Simulation summary

| Formula | Case | Functional | Remark | Initial-state O 1s binding energy relative to the average for oxygen in the defect-free film [eV] | Initial-state ΔBE(O 1s) vs. the same atom without the defect [eV] |
|---|---|---|---|---|---|
| amorphous indium-gallium oxide (2:1 In:Ga) | O atom (bonded to 1 In and 2 Ga; 2.37 Å from the defect) at an O vacancy (charge +2; the missing O was bonded to 1 In and 2 Ga; nearest metals Ga at 2.1 Å, Ga at 2.2 Å, In at 2.3 Å, Ga at 3.2 Å and In at 3.5 Å) | r2SCAN meta-GGA | not checked against measurements; a learned potential made the glass; without the cell's charged background, about 0.2 eV higher per unit of positive charge; with the core hole its sign may differ | 0.84 | 0.57 |
| amorphous indium-gallium oxide (1:5 In:Ga) | O atom (bonded to 3 Ga; 3.15 Å from the defect) at interstitial H (charge +1; as a hydroxyl; nearest metals Ga at 2.4 Å, In at 2.6 Å, Ga at 2.7 Å, Ga at 2.9 Å and Ga at 3.0 Å) | r2SCAN meta-GGA | not checked against measurements; a learned potential made the glass; without the cell's charged background, about 0.2 eV higher per unit of positive charge; with the core hole its sign may differ | 0.41 | 0.00 |
| amorphous gallium-zinc oxide (5:1 Ga:Zn) | O atom (bonded to 3 Ga; 3.85 Å from the defect) at an O vacancy (charge +2; the missing O was bonded to 3 Ga; nearest metals Ga at 1.8 Å, Ga at 2.4 Å, Ga at 2.6 Å, Ga at 2.9 Å and Ga at 3.3 Å) | r2SCAN meta-GGA | not checked against measurements; a learned potential made the glass; includes a lasting rearrangement of the glass; without the cell's charged background, about 0.2 eV higher per unit of positive charge; with the core hole its sign may differ | 0.34 | -0.02 |
| amorphous indium-zinc oxide (1:3 In:Zn) | O atom (bonded to 2 In and 2 Zn; 3.28 Å from the defect) at an O vacancy with one H 4.1 Å away (charge -1; as H on metal; the missing O was bonded to 1 In and 3 Zn; the metals nearest to the vacant site are In at 1.4 Å, Zn at 1.8 Å, Zn at 2.1 Å, Zn at 2.7 Å and Zn at 3.3 Å) | r2SCAN meta-GGA | not checked against measurements; a learned potential made the glass; it may ionize in a larger cell; metals trap two of the electrons, and in HSE06 such forms are almost never as stable as charge +1; without the cell's charged background, about 0.2 eV higher per unit of positive charge; with the core hole its sign may differ | -0.05 | 0.04 |
| non-crystalline In–Ga–Zn oxide with [In]:[Ga]:[Zn] = 3:2:1 | O atom (bonded to 1 In and 2 Ga; 3.47 Å from the defect) at an O vacancy holding two H (charge +2; as one H on metal and a hydroxyl; the missing O was bonded to 1 In, 1 Ga and 1 Zn; nearest metals Zn at 1.9 Å, Ga at 1.9 Å, In at 2.3 Å, Ga at 3.3 Å and In at 3.7 Å) | r2SCAN meta-GGA | not checked against measurements; a learned potential made the glass; without the cell's charged background, about 0.2 eV higher per unit of positive charge; with the core hole its sign may differ | 0.25 | 0.38 |
| underdense amorphous InGaZnO4 of density 5.24 g/cm³ | O atom (bonded to 2 In and 1 Ga; 3.11 Å from the defect) at an O vacancy with one H 2.4 Å away (charge -1; as H on metal; the missing O was bonded to 1 Ga and 2 Zn; the metals nearest to the vacant site are Zn at 1.5 Å, Ga at 1.6 Å, Zn at 1.6 Å, Zn at 3.5 Å and Ga at 3.6 Å) | r2SCAN meta-GGA | not checked against measurements; a learned potential made the glass; metals trap two of the electrons, and in HSE06 such forms are almost never as stable as charge +1; without the cell's charged background, about 0.2 eV higher per unit of positive charge; with the core hole its sign may differ | -0.65 | -0.03 |
| amorphous indium-gallium oxide (1:2 In:Ga) | O atom (bonded to 1 In and 2 Ga; 2.44 Å from the defect) at interstitial H (charge -1; as a hydroxyl; nearest metals Ga at 2.3 Å, Ga at 2.5 Å, In at 2.5 Å, Ga at 2.9 Å and In at 3.0 Å) | r2SCAN meta-GGA | not checked against measurements; a learned potential made the glass; metals trap two of the electrons, and in HSE06 such forms are almost never as stable as charge +1; includes a lasting rearrangement of the glass; without the cell's charged background, about 0.2 eV higher per unit of positive charge; with the core hole its sign may differ | -0.61 | -0.12 |
| amorphous In-Zn oxide (In:Zn = 1:1) | O atom (neighbours Zn at 1.90 Å (which has 4 O), Zn at 1.95 Å (4 O), Zn at 1.99 Å (4 O), In at 2.25 Å (5 O); 2.86 Å from the defect) at interstitial H (charge -1; as H on metal; nearest metals In at 1.8 Å, In at 2.7 Å, Zn at 2.9 Å, In at 2.9 Å and Zn at 3.5 Å) | r2SCAN meta-GGA | not checked against measurements; a learned potential made the glass; the structure isn't a minimum in HSE06; usually not the lowest form at this charge; without the cell's charged background, about 0.2 eV higher per unit of positive charge; with the core hole its sign may differ | -0.19 | -0.59 |
| amorphous In-Zn oxide (In:Zn = 2:1) | O atom (bonded to 2 In and 2 Zn; 3.78 Å from the defect) at interstitial H (charge +1; as a hydroxyl; nearest metals In at 2.6 Å, In at 2.6 Å, In at 2.7 Å, Zn at 2.8 Å and Zn at 2.9 Å) | r2SCAN meta-GGA | not checked against measurements; a learned potential made the glass; without the cell's charged background, about 0.2 eV higher per unit of positive charge; with the core hole its sign may differ | 0.25 | -0.01 |
| amorphous In-Ga-Zn oxide (In:Ga:Zn = 5:1:6) | O atom (bonded to 2 In and 2 Zn; 3.67 Å from the defect) at interstitial H (charge -1; as H on metal; nearest metals Zn at 1.7 Å, Zn at 1.9 Å, In at 2.3 Å, Zn at 2.5 Å and Zn at 3.1 Å) | r2SCAN meta-GGA | not checked against measurements; a learned potential made the glass; usually not the lowest form at this charge; includes a lasting rearrangement of the glass; without the cell's charged background, about 0.2 eV higher per unit of positive charge; with the core hole its sign may differ | 0.07 | -0.01 |
| amorphous indium-gallium oxide (3:1 In:Ga) | O atom (bonded to 4 In; 3.83 Å from the defect) at interstitial H (charge +1; as a hydroxyl; nearest metals In at 2.7 Å, In at 2.7 Å, In at 2.8 Å, Ga at 3.1 Å and In at 3.5 Å) | r2SCAN meta-GGA | not checked against measurements; a learned potential made the glass; without the cell's charged background, about 0.2 eV higher per unit of positive charge; with the core hole its sign may differ | 0.13 | -0.01 |
| amorphous Ga-Zn oxide (Ga:Zn = 1:1) | O atom (bonded to 2 Ga and 1 Zn; 3.02 Å from the defect) at interstitial H (charge -1; as a hydroxyl; nearest metals Zn at 2.4 Å, Ga at 2.5 Å, Ga at 2.6 Å, Zn at 2.6 Å and Ga at 2.9 Å) | r2SCAN meta-GGA | not checked against measurements; a learned potential made the glass; metals trap two of the electrons; without the cell's charged background, about 0.2 eV higher per unit of positive charge; with the core hole its sign may differ | 0.09 | 0.01 |
| amorphous indium-gallium oxide (1:1 In:Ga) | O atom (bonded to 3 In; 3.30 Å from the defect) at an O vacancy (charge +2; the missing O was bonded to 2 In and 1 Ga; nearest metals In at 2.3 Å, In at 2.4 Å, Ga at 3.3 Å, In at 3.4 Å and In at 3.6 Å) | r2SCAN meta-GGA | not checked against measurements; a learned potential made the glass; without the cell's charged background, about 0.2 eV higher per unit of positive charge; with the core hole its sign may differ | -0.24 | 0.06 |
| non-crystalline In–Ga–Zn oxide with [In]:[Ga]:[Zn] = 2:3:1 | O atom (bonded to 2 In and 1 Ga; 3.56 Å from the defect) at interstitial H (charge -1; as H on metal; nearest metals Zn at 1.7 Å, Ga at 2.0 Å, In at 2.2 Å, In at 2.3 Å and Zn at 2.9 Å) | r2SCAN meta-GGA | not checked against measurements; a learned potential made the glass; usually not the lowest form at this charge; without the cell's charged background, about 0.2 eV higher per unit of positive charge; with the core hole its sign may differ | -0.12 | -0.09 |
| non-crystalline In–Ga–Zn oxide with [In]:[Ga]:[Zn] = 1:4:1 | O atom (bonded to 1 In and 2 Ga; 2.61 Å from the defect) at an O vacancy holding one H (charge -1; as H on metal; the missing O was bonded to 3 Ga; nearest metals Ga at 1.6 Å, Ga at 1.7 Å, Ga at 2.1 Å, Ga at 3.4 Å and Ga at 3.5 Å) | r2SCAN meta-GGA | not checked against measurements; a learned potential made the glass; metals trap two of the electrons, and in HSE06 such forms are almost never as stable as charge +1; without the cell's charged background, about 0.2 eV higher per unit of positive charge; with the core hole its sign may differ | 0.03 | -0.18 |
| non-crystalline In–Ga–Zn oxide with [In]:[Ga]:[Zn] = 2:1:3 | O atom (bonded to 1 In and 2 Zn; 3.20 Å from the defect) at an O vacancy holding one H (charge -1; as H on metal; the missing O was bonded to 1 Ga and 3 Zn; nearest metals Ga at 1.8 Å, Zn at 1.9 Å, Zn at 2.5 Å, Zn at 2.9 Å and Zn at 3.3 Å) | r2SCAN meta-GGA | not checked against measurements; a learned potential made the glass; it may ionize in a larger cell; metals trap two of the electrons, and in HSE06 such forms are almost never as stable as charge +1; without the cell's charged background, about 0.2 eV higher per unit of positive charge; with the core hole its sign may differ | -0.24 | -0.05 |
| non-crystalline In–Ga–Zn oxide with [In]:[Ga]:[Zn] = 1:2:1 | O atom (bonded to 1 In, 1 Ga and 2 Zn; 2.54 Å from the defect) at an O vacancy holding one H (charge -1; as H on metal; the missing O was bonded to 1 In, 1 Ga and 1 Zn; nearest metals Ga at 1.8 Å, Zn at 2.1 Å, In at 2.6 Å, Zn at 3.0 Å and Ga at 3.2 Å) | r2SCAN meta-GGA | not checked against measurements; a learned potential made the glass; it may ionize in a larger cell; metals trap two of the electrons, and in HSE06 such forms are almost never as stable as charge +1; without the cell's charged background, about 0.2 eV higher per unit of positive charge; with the core hole its sign may differ | 0.02 | -0.15 |
| amorphous Ga-Zn oxide (Ga:Zn = 2:1) | O atom (bonded to 2 Ga and 1 Zn; to 2 Ga without the defect; 3.54 Å from the defect) at interstitial H (charge -1; as H on metal; nearest metals Ga at 1.6 Å, Zn at 2.1 Å, Ga at 2.3 Å, Ga at 2.9 Å and Ga at 3.1 Å) | r2SCAN meta-GGA | not checked against measurements; a learned potential made the glass; usually not the lowest form at this charge; includes a lasting rearrangement of the glass; without the cell's charged background, about 0.2 eV higher per unit of positive charge; with the core hole its sign may differ | -0.64 | 0.30 |
| non-crystalline In–Ga–Zn oxide with [In]:[Ga]:[Zn] = 1:3:6 | O atom (bonded to 1 In and 3 Zn; 2.57 Å from the defect) at an O vacancy holding one H (charge -1; as H on metal; the missing O was bonded to 1 In, 1 Ga and 2 Zn; nearest metals Zn at 1.5 Å, Ga at 1.7 Å, Zn at 2.0 Å, In at 2.6 Å and Ga at 3.5 Å) | r2SCAN meta-GGA | not checked against measurements; a learned potential made the glass; metals trap two of the electrons, and in HSE06 such forms are almost never as stable as charge +1; without the cell's charged background, about 0.2 eV higher per unit of positive charge; with the core hole its sign may differ | -0.04 | -0.51 |
| amorphous indium-zinc oxide (1:2 In:Zn) | O atom (bonded to 3 In; 2.86 Å from the defect) at an O vacancy holding two H (charge 0; as two H on metals; the missing O was bonded to 2 In and 2 Zn; nearest metals Zn at 1.9 Å, In at 2.4 Å, Zn at 2.6 Å, In at 2.8 Å and Zn at 3.0 Å) | r2SCAN meta-GGA | not checked against measurements; a learned potential made the glass; with the core hole its sign may differ | -0.51 | -0.03 |
| amorphous indium-zinc oxide (1:5 In:Zn) | O atom (bonded to 2 In and 1 Zn; 2.64 Å from the defect) at interstitial H (charge -1; as H on metal; nearest metals Zn at 1.7 Å, Zn at 1.7 Å, Zn at 2.6 Å, In at 2.6 Å and In at 3.3 Å) | r2SCAN meta-GGA | not checked against measurements; a learned potential made the glass; usually not the lowest form at this charge; without the cell's charged background, about 0.2 eV higher per unit of positive charge; with the core hole its sign may differ | -0.45 | 0.12 |